DFT results

- an isolated pair of neutral F and Rh atoms, lowest electronic state found: scalar-relativistic r2SCAN highest occupied one-electron energy level at an internuclear separation of 1.1 Å -4.57 eV, highest occupied one-electron energy level at an internuclear separation of 1.2 Å -4.71 eV, highest occupied one-electron energy level at an internuclear separation of 1.3 Å -4.84 eV, highest occupied one-electron energy level at an internuclear separation of 1.4 Å -4.93 eV, highest occupied one-electron energy level at an internuclear separation of 1.5 Å -4.57 eV, highest occupied one-electron energy level at an internuclear separation of 1.6 Å -4.89 eV
- TS1 for Ga–Sb cleavage by HCl in the GaSb cluster model GaCl₂(H₂O)-SbH₂ in aqueous solution, 3 further explicit waters, etchant at 1 mol/L, its parts already together, a path on which the metal first binds the new group; at this point: Ga-Cl forms and Ga-O breaks: ωB97M-V/SMD//B3LYP-D4 WBI of the Ga–Sb bond to the leaving group 0.99, IAO partial charge of the central Ga 0.56 e, IAO partial charge of the leaving antimony atom 0.20 e, WBI of the forming Ga–Cl bond 0.27
- the reaction Ru(CH2CHCHCH2)(PhEt)* → Ru(cyclo[C(CHCH3)CHCHCHCHCH])(CH2CHCHCH2)* + H* on Ru(0001) precovered with 10.1 H per nm², 1.59 nm² cell, PhEt: ethylbenzene: harmonic transition-state theory on optB88-vdW//rev-vdW-DF2 (remark: the same calculation in rev-vdW-DF2 missed its lab check on clean surfaces' barriers; the search may have missed a lower arrangement of the layer; may be too fast, as any rise to the separated fragments isn't counted) log10 of the forward rate constant in s⁻¹ at 200 °C 7.9, log10 of the forward rate constant in s⁻¹ at 300 °C 8.7, log10 of the forward rate constant in s⁻¹ at 400 °C 9.3, log10 of the reactive sticking coefficient at 300 °C, neglecting site blocking by the layer 0.0
- gas-phase reaction RhCp(CO)(py) → RhCp(py) + CO, py: pyridine: CCSD(T)//PBE0-D3(BJ) (remark: not checked against measurements) reaction enthalpy for bond cleavage at 298 K 108.6 kJ mol⁻¹